Formula, System, Functional, Shortest N(adsorbate)-Mo(surface) bond length [Å]
(3-aminopropyl)triethoxysilane adsorbed on bare Mo(110), "coverage 0.65 per nm², intact", rev-vdW-DF2, 2.30